First-principles data

| Crystal | Case | Method | Remark | Result |
|---|---|---|---|---|
| am-Al2O3 with a surface OH concentration of 7.2 per nm² | N atom (bonded to 2 C and Ta, and to Al of the surface) of intact adsorbed Ta(NMe2)5, θ = 0.45 nm⁻² | r2SCAN+rVV10 | one small patch, and a learned potential made the glass; the surface is metastable, as it has a lower form; partly dissociated, with a bond stretched by over 18%; at best metastable, as a reacted form is lower; a bond of the surface opens | min. N-C bond distance 1.47 Å; longest N–C bond length 1.48 Å; nitrogen–tantalum bond length 2.37 Å; adsorbate–surface N–Al bond length 1.99 Å; vertical distance above the highest heavy atom of the adsorbate-free surface 0.9 Å |
| HfO2(001) (monoclinic, hydroxylated, bridging OH at 7.6 nm⁻²) | N atom (in C9H17N2Zr; bonded to 2 C and Zr, and to Hf of the surface; one of 2 alike) of the adsorbed product of the step O-H* + ZrCp(NMe2)3 → O-Zr(C5H5)(NMe2)2* + HNMe2, θ = 0.95 nm⁻² | r2SCAN+rVV10 | the product may have lower forms | min. N-C bond distance 1.46 Å; longest N–C bond length 1.47 Å; nitrogen–zirconium bond length 2.45 Å; adsorbate–surface N–Hf bond length 2.41 Å; vertical distance above the highest heavy atom of the adsorbate-free surface 1.3 Å |
| amorphous Ta2O5 with 4.7 OH per nm² | N atom (in C8H26HfN4; bonded to 2 C and Hf; one of 2 alike) of reacted Hf(NMe2)4 (turned into C8H26HfN4 (with H2 from the slab, on O)), coverage 0.79 per nm² | r2SCAN+rVV10 | one small patch, and a learned potential made the glass; the surface is metastable, as it has a lower form; other products may be lower | min. N-C bond distance 1.45 Å; longest N–C bond length 1.46 Å; nitrogen–hafnium bond length 2.03 Å; vertical distance above the highest heavy atom of the adsorbate-free surface 0.0 Å |
| hydroxylated α-cristobalite SiO2(101) (single silanols, 4.9 OH/nm²) | N atom (in C8H17CoN2; bonded to 2 C and Co; accepting an H bond from O; one of 2 alike) of the adsorbed product of the step O-H* + Co(iPr-amd)2 → O-Co(iPr-amd)* + HiPr-amd (iPr-amd = N,N'-diisopropylacetamidinato), θ = 0.61 nm⁻² | r2SCAN+rVV10 | the product may have lower forms | min. N-C bond distance 1.35 Å; longest N–C bond length 1.46 Å; nitrogen–cobalt bond length 2.03 Å; H···A hydrogen-bond length (accepted from O) 1.91 Å; vertical distance above the highest heavy atom of the adsorbate-free surface 1.9 Å |
| hydroxylated (0001) surface of wurtzite ZnO with 5.6 bridging OH groups per nm² | N atom (in C6H18HfN3; bonded to 2 C and Hf, and to Zn of the surface; one of 2 alike) of the adsorbed product of the step O-H* + Hf(NMe2)4 → O-Hf(NMe2)3* + HNMe2, θ = 0.92 nm⁻² | r2SCAN+rVV10 | the slab has an unscreened polarization field; the product may have lower forms | min. N-C bond distance 1.46 Å; longest N–C bond length 1.48 Å; vertical distance above the highest heavy atom of the adsorbate-free surface 0.8 Å |
| ZrO2(-111) (monoclinic, hydroxylated, bridging OH at 4.5 nm⁻²) | N atom (in C4H12HfN2; bonded to 2 C and Hf; accepting an H bond from O) of the adsorbed product of the step O-H* + O-Hf(NMe2)3* → (O)2Hf(NMe2)2* + HNMe2 (earlier: Hf(NMe2)4 binds at O-H and loses NMe2 as HNMe2), θ = 0.75 nm⁻² | r2SCAN+rVV10 | the product may have lower forms | min. N-C bond distance 1.45 Å; longest N–C bond length 1.46 Å; nitrogen–hafnium bond length 2.04 Å; H···A hydrogen-bond length (accepted from O) 2.12 Å; vertical distance above the highest heavy atom of the adsorbate-free surface 2.1 Å |